First-principles data

RbMg4As3 (space group P4/mmm), temperature: 300 by Boltzmann equation in PET-MAD, on a structure that the potential relaxed and DFT didn't => average κ_L at 300 K (MLIP, BTE) 2.48 W/m-K, lattice thermal conductivity along the most conductive direction at 300 K from the Boltzmann transport equation with a machine-learned potential 3.33 W/m-K, smallest principal value of the MLIP-based BTE lattice thermal conductivity tensor at 300 K 0.78 W/m-K, max-to-min anisotropy ratio of the phonon thermal conductivity at 300 K from BTE calculations with a machine-learned force field 4.28, directionally averaged lattice thermal conductivity κ_L of the isotopically pure crystal at 300 K from the phonon BTE with an ML potential 2.55 W/m-K, phonon ⟨Γ/ω⟩ at 300 K (MLIP, BTE) 2.27 %
Na2NiSi17 (space group Imma) by HSE => atomic volume 19.8 Å^3/atom
P4Se3 (space group Pnma) by Boltzmann transport with scattering in proportion to the density of states (r2SCAN's bands fitted to HSE06's, with spin-orbit coupling) => thermopower at 600 K for electron doping of 10²¹ cm⁻³ in the DOS scattering model -23 μV K⁻¹, Seebeck coefficient at 600 K and a hole concentration of 10²¹ cm⁻³ with a scattering rate proportional to the density of states 32 μV K⁻¹
YS2 (001) (space group P4/nmm) by r2SCAN+rVV10 => γ_surf 0.73 J/m²
epsilon1-Cu3Ge (space group Pmmn), spin-orbit: if heavy by r²SCAN => r2SCAN electron-phonon resistivity at 300 K in the lowest-resistivity direction, including any SOC correction 6.17 uOhm cm, resistivity anisotropy ρ_max/ρ_min (r2SCAN, with any spin-orbit correction) 1.50, phonon-limited resistivity at 77 K from the Ziman formula (r2SCAN, including any spin-orbit correction) 1.25 uOhm cm, temperature coefficient of the phonon-limited resistivity at 300 K (r2SCAN, with any spin-orbit correction) 0.356 % per K, r2SCAN Drude scattering time τ of electrons at 300 K, including any SOC correction 13.2 fs, plasma frequency (r2SCAN, with any SOC correction) 7.06 eV
CaCuZnAl3 (space group P-6m2) by r²SCAN => crystal density 3.92 g/cm3, energy relative to the most stable decomposition products 43 meV atom⁻¹, E_coh 3.33 eV/atom, N(E_F) 0.24 per eV per atom
NiGeO3 (space group Pbca) by r2SCAN+U => net magnetic moment μ 0.00 Bohr magnetons per atom
In2Si2O7 (space group C2/m) by r²SCAN => crystal density 5.01 g/cm3, energy relative to the most stable decomposition products -21 meV atom⁻¹, E_coh 5.60 eV/atom; vs measured: density = 5112 kg/m³